First-principles data

ZrSnSSe3 (P3m1), -1% biaxial strain in the (0001) plane; PBE+D3(BJ); calculated E_g (direct) 0.811 eV
monoclinic Pb₂Se₆SnZr (Cm, #8); HSE06@PBE; calculated E_g (direct) 1.575 eV
tetragonal BrClInK (P4mm, #99); DFT-PBEsol; calculated E_g (direct) 2.725 eV
monoclinic AlInO₃ (Cm, #8), -3% biaxial strain in (001), no Poisson relaxation; PBE0@PBE; calculated E_g (direct) 4.438 eV